Computed values

[LAK with a full core hole on r2SCAN geometries] amorphous In-Ga-Zn oxide (In:Ga:Zn = 10:1:1), O atom (neighbours In at 2.05 Å (which has 4 O), In at 2.05 Å (5 O), In at 2.07 Å (5 O)), defect-free, quenched sample 3, 1 eV broadening, energy scale calibrated to ZnO's measured peak (remark: such values missed their lab check; a learned potential made the glass): O K-edge absorption onset at a cross section of 0.25 Mb = 531.22 eV, centroid energy of the O K-edge absorption spectrum between 528 and 548 eV = 538.12 eV, O K-edge NEXAFS peak position (1st of 3) = 532.4 eV, position of the 2nd of 3 oxygen K-edge absorption peaks = 535.5 eV, oxygen K-edge NEXAFS peak position (3rd peak out of 3) = 538.8 eV
[r2SCAN with half a core hole] amorphous InGaZnO4, O atom (neighbours Ga at 1.86 Å (which has 4 O), Zn at 1.92 Å (4 O), In at 2.15 Å (5 O), Zn at 2.38 Å (5 O)), defect-free, quenched sample 7, 1 eV broadening, energy scale calibrated to ZnO's measured peak (remark: such values missed their lab check; a learned potential made the glass): O K-edge absorption onset at a cross section of 0.25 Mb = 532.21 eV, centroid energy of the O K-edge absorption spectrum between 528 and 548 eV = 538.69 eV, O K-edge NEXAFS peak position (1st of 2) = 535.0 eV, position of the 2nd of 2 oxygen K-edge absorption peaks = 537.4 eV
[r2SCAN with half a core hole] amorphous In-Ga-Zn-O (In:Ga:Zn = 3:1:2), O atom (neighbours Ga at 1.87 Å (which has 4 O), In at 2.17 Å (5 O), In at 2.17 Å (5 O); 2.91 Å from the defect) at an O vacancy (charge +2; the missing O was bonded to 1 In, 1 Ga and 2 Zn; nearest metals Zn at 2.3 Å, In at 2.7 Å, Zn at 2.7 Å, Ga at 2.9 Å and Ga at 3.3 Å), 1 eV broadening, energies calibrated against the measured ZnO peak (remark: such values missed their lab check; a learned potential made the glass): O K-edge absorption onset at a cross section of 0.25 Mb = 531.44 eV, centroid energy of the O K-edge absorption spectrum between 528 and 548 eV = 538.45 eV, O K-edge NEXAFS peak position (1st of 2) = 534.4 eV, position of the 2nd of 2 oxygen K-edge absorption peaks = 537.9 eV
[LAK with a full core hole on r2SCAN geometries] amorphous In-Ga-Zn-O (In:Ga:Zn = 1:3:2), O atom (neighbours Ga at 1.90 Å (which has 5 O), Ga at 1.94 Å (4 O), Zn at 2.18 Å (4 O), In at 2.25 Å (5 O); 1.91 Å from the defect) at an O vacancy (charge +2; the missing O was bonded to 3 Ga; nearest metals Ga at 1.9 Å, Ga at 1.9 Å, Ga at 2.4 Å, Zn at 2.7 Å and Zn at 3.1 Å), 1 eV broadening, energies calibrated against the measured ZnO peak (remark: such values missed their lab check; a learned potential made the glass): O K-edge absorption onset at a cross section of 0.25 Mb = 531.88 eV, centroid energy of the O K-edge absorption spectrum between 528 and 548 eV = 538.71 eV, O K-edge NEXAFS peak position (1st of 3) = 534.8 eV, position of the 2nd of 3 oxygen K-edge absorption peaks = 537.6 eV, oxygen K-edge NEXAFS peak position (3rd peak out of 3) = 546.9 eV
[r2SCAN with a full core hole] amorphous In-Ga-Zn oxide (In:Ga:Zn = 1:1:4), O atom (of a hydroxyl; neighbours Zn at 2.01 Å (which has 4 O), Zn at 2.12 Å (4 O), In at 2.14 Å (5 O); H at 1.011 Å; 1.01 Å from the defect) at interstitial H (charge +1; as a hydroxyl; nearest metals Zn at 2.3 Å, Zn at 2.4 Å, Zn at 2.4 Å, In at 2.5 Å and Zn at 2.6 Å), 1 eV broadening, energy scale calibrated to ZnO's measured peak (remark: such values missed their lab check; a learned potential made the glass; includes a lasting rearrangement of the glass): O K-edge absorption onset at a cross section of 0.25 Mb = 533.15 eV, centroid energy of the O K-edge absorption spectrum between 528 and 548 eV = 539.67 eV, O K-edge NEXAFS peak position (1st of 2) = 538.8 eV, position of the 2nd of 2 oxygen K-edge absorption peaks = 545.8 eV
[LAK with a full core hole on r2SCAN geometries] amorphous In-Ga-Zn-O (In:Ga:Zn = 1:1:2), O atom (neighbours Ga at 1.81 Å (which has 4 O), Zn at 1.93 Å (5 O), Zn at 2.00 Å (4 O)), quenched, defect-free, sample ID 3, 1 eV broadening applied, energy calibrant: measured ZnO peak (remark: such values missed their lab check; a learned potential made the glass): O K-edge absorption onset at a cross section of 0.25 Mb = 532.09 eV, centroid energy of the O K-edge absorption spectrum between 528 and 548 eV = 538.31 eV, O K-edge NEXAFS peak position (1st of 2) = 535.5 eV, position of the 2nd of 2 oxygen K-edge absorption peaks = 541.2 eV
[LAK with a full core hole on r2SCAN geometries] amorphous In-Ga-Zn-O (In:Ga:Zn = 2:1:2), O atom (neighbours Zn at 1.90 Å (which has 4 O), Zn at 2.05 Å (4 O), In at 2.14 Å (6 O); 2.98 Å from the defect) at an O vacancy (charge +2; the missing O was bonded to 1 In, 1 Ga and 1 Zn; nearest metals Zn at 2.3 Å, Ga at 2.7 Å, In at 3.0 Å, In at 3.1 Å and Ga at 3.4 Å), 1 eV broadening, energies calibrated against the measured ZnO peak (remark: such values missed their lab check; a learned potential made the glass): O K-edge absorption onset at a cross section of 0.25 Mb = 531.22 eV, centroid energy of the O K-edge absorption spectrum between 528 and 548 eV = 538.02 eV, O K-edge NEXAFS peak position (1st of 3) = 533.0 eV, position of the 2nd of 3 oxygen K-edge absorption peaks = 537.0 eV, oxygen K-edge NEXAFS peak position (3rd peak out of 3) = 542.9 eV
[LAK with a full core hole on r2SCAN geometries] amorphous In-Ga-Zn-O (In:Ga:Zn = 5:1:6), O atom (neighbours In at 2.07 Å (which has 5 O), In at 2.07 Å (5 O), In at 2.12 Å (5 O); 2.74 Å from the defect) at an O vacancy (charge +2; the missing O was bonded to 1 In, 1 Ga and 1 Zn; nearest metals Zn at 2.4 Å, Ga at 2.7 Å, In at 2.8 Å, Zn at 3.2 Å and Zn at 3.3 Å), 1 eV broadening, energies calibrated against the measured ZnO peak (remark: such values missed their lab check; a learned potential made the glass): O K-edge absorption onset at a cross section of 0.25 Mb = 531.16 eV, centroid energy of the O K-edge absorption spectrum between 528 and 548 eV = 538.17 eV, O K-edge NEXAFS peak position (1st of 3) = 533.0 eV, position of the 2nd of 3 oxygen K-edge absorption peaks = 538.0 eV, oxygen K-edge NEXAFS peak position (3rd peak out of 3) = 542.8 eV
[r2SCAN with half a core hole] amorphous Ga2O3, O atom (neighbours Ga at 1.86 Å (which has 5 O), Ga at 1.89 Å (4 O), Ga at 1.91 Å (5 O); 2.31 Å from the defect) at an O vacancy (charge +2; the missing O was bonded to 4 Ga; nearest metals Ga at 1.9 Å, Ga at 2.1 Å, Ga at 2.4 Å, Ga at 2.6 Å and Ga at 3.1 Å), 1 eV broadening, energy scale calibrated to ZnO's measured peak (remark: such values missed their lab check; a learned potential made the glass): O K-edge absorption onset at a cross section of 0.25 Mb = 533.19 eV, centroid energy of the O K-edge absorption spectrum between 528 and 548 eV = 539.44 eV, O K-edge NEXAFS peak position (1st of 3) = 535.3 eV, position of the 2nd of 3 oxygen K-edge absorption peaks = 537.9 eV, oxygen K-edge NEXAFS peak position (3rd peak out of 3) = 546.0 eV
[r2SCAN with half a core hole] amorphous oxide of In and Ga in the atomic ratio 3:1, O atom (of those within 4 Å) whose 1s level changes most at an O vacancy (charge +2) (remark: such values missed their lab check; a learned potential made the glass; some sites include a lasting rearrangement of the glass): mean O K-edge NEXAFS onset of the 4 sites having 4 In as bonded neighbours (threshold of 0.25 Mb, spectra broadened by 1 eV and calibrated to the experimental peak of ZnO) = 531.05 eV, O K-edge XAS centroid (528–548 eV, 1 eV broadening, calibrated to the measured ZnO peak, averaged over 16 sites) = 538.53 eV, spectral centre of mass of the O K-edge absorption (528 to 548 eV, 1 eV smearing, calibrated using the measured peak of ZnO, minimum among 16 sites) = 537.73 eV, centroid energy E_c of the O K-edge X-ray absorption spectrum (integration window 528–548 eV, 1 eV broadening, measured ZnO peak as energy calibrant, largest value for 16 sites) = 538.83 eV, 1σ scatter in the centre of gravity of the oxygen K-edge absorption among 16 sites = 0.29 eV, intensity-weighted mean energy of the O K-edge absorption from 528 to 548 eV, averaged over the 5 sites bonded to 2 indium and 1 gallium atoms, with 1 eV broadening and calibration to the measured peak of ZnO = 538.58 eV
[r2SCAN with a full core hole] amorphous In-Ga-Zn oxide (In:Ga:Zn = 1:2:1), O atom (of a hydroxyl; neighbours Zn at 1.94 Å (which has 4 O), Ga at 1.96 Å (5 O), Zn at 2.23 Å (5 O); H at 0.978 Å; 0.98 Å from the defect) at interstitial H (charge +1; as a hydroxyl; nearest metals Ga at 2.3 Å, Zn at 2.4 Å, Ga at 2.5 Å, Zn at 2.7 Å and Ga at 2.9 Å), 1 eV broadening, energy scale calibrated to ZnO's measured peak (remark: such values missed their lab check; a learned potential made the glass): O K-edge absorption onset at a cross section of 0.25 Mb = 534.27 eV, centroid energy of the O K-edge absorption spectrum between 528 and 548 eV = 539.58 eV, O K-edge NEXAFS peak position (1st of 3) = 536.0 eV, position of the 2nd of 3 oxygen K-edge absorption peaks = 538.1 eV, oxygen K-edge NEXAFS peak position (3rd peak out of 3) = 544.3 eV
[LAK with a full core hole on r2SCAN geometries] amorphous form of In₂O₃, O atom (neighbours In at 2.09 Å (which has 6 O), In at 2.14 Å (5 O), In at 2.17 Å (6 O), In at 2.20 Å (5 O); 3.01 Å from the defect) at an O vacancy (charge 0; the missing O was bonded to 4 In; nearest metals In at 1.6 Å, In at 1.8 Å, In at 2.2 Å, In at 2.5 Å and In at 3.6 Å), 1 eV broadening, energies calibrated against the measured ZnO peak (remark: such values missed their lab check; a learned potential made the glass): O K-edge absorption onset at a cross section of 0.25 Mb = 531.53 eV, centroid energy of the O K-edge absorption spectrum between 528 and 548 eV = 538.62 eV, O K-edge NEXAFS peak position (1st of 3) = 533.7 eV, position of the 2nd of 3 oxygen K-edge absorption peaks = 538.4 eV, oxygen K-edge NEXAFS peak position (3rd peak out of 3) = 545.6 eV
[r2SCAN with half a core hole] amorphous In-Ga-Zn-O (In:Ga:Zn = 2:1:1), O atom (neighbours Ga at 1.89 Å (which has 4 O), In at 2.07 Å (4 O), In at 2.30 Å (6 O); 2.07 Å from the defect) at an O vacancy (charge +2; the missing O was bonded to 4 In; nearest metals In at 2.1 Å, In at 2.2 Å, In at 2.6 Å, In at 2.9 Å and In at 3.5 Å), 1 eV broadening, energies calibrated against the measured ZnO peak (remark: such values missed their lab check; a learned potential made the glass): O K-edge absorption onset at a cross section of 0.25 Mb = 531.12 eV, centroid energy of the O K-edge absorption spectrum between 528 and 548 eV = 538.07 eV, O K-edge NEXAFS peak position (1st of 3) = 533.9 eV, position of the 2nd of 3 oxygen K-edge absorption peaks = 536.6 eV, oxygen K-edge NEXAFS peak position (3rd peak out of 3) = 538.9 eV
[LAK with a full core hole on r2SCAN geometries] amorphous In-Ga-Zn-O (In:Ga:Zn = 4:1:1), O atom (neighbours Zn at 2.05 Å (which has 4 O), Ga at 2.05 Å (5 O), In at 2.17 Å (5 O), In at 2.23 Å (5 O)), quenched, defect-free, sample ID 4, 1 eV broadening applied, energy calibrant: measured ZnO peak (remark: such values missed their lab check; a learned potential made the glass): O K-edge absorption onset at a cross section of 0.25 Mb = 531.46 eV, centroid energy of the O K-edge absorption spectrum between 528 and 548 eV = 538.25 eV, O K-edge NEXAFS peak position (1st of 3) = 534.1 eV, position of the 2nd of 3 oxygen K-edge absorption peaks = 538.0 eV, oxygen K-edge NEXAFS peak position (3rd peak out of 3) = 542.3 eV
[LAK with a full core hole on r2SCAN geometries] amorphous oxide of In and Ga in the atomic ratio 1:1, O atom (neighbours In at 2.08 Å (which has 5 O), In at 2.14 Å (6 O), In at 2.18 Å (6 O)), quenched, defect-free, sample ID 1, 1 eV broadening applied, energy calibrant: measured ZnO peak (remark: such values missed their lab check; a learned potential made the glass): O K-edge absorption onset at a cross section of 0.25 Mb = 530.95 eV, centroid energy of the O K-edge absorption spectrum between 528 and 548 eV = 538.24 eV, O K-edge NEXAFS peak position (1st of 3) = 532.4 eV, position of the 2nd of 3 oxygen K-edge absorption peaks = 535.2 eV, oxygen K-edge NEXAFS peak position (3rd peak out of 3) = 538.7 eV
[r2SCAN with a full core hole] amorphous In-Ga-Zn-O (In:Ga:Zn = 1:3:6), O atom (neighbours Zn at 1.83 Å (which has 3 O), Zn at 1.90 Å (4 O), Zn at 1.96 Å (4 O)), quenched, defect-free, sample ID 1, 1 eV broadening applied, energy calibrant: measured ZnO peak (remark: such values missed their lab check; a learned potential made the glass): O K-edge absorption onset at a cross section of 0.25 Mb = 531.64 eV, centroid energy of the O K-edge absorption spectrum between 528 and 548 eV = 538.52 eV, O K-edge NEXAFS peak position (1st of 3) = 533.4 eV, position of the 2nd of 3 oxygen K-edge absorption peaks = 537.3 eV, oxygen K-edge NEXAFS peak position (3rd peak out of 3) = 543.9 eV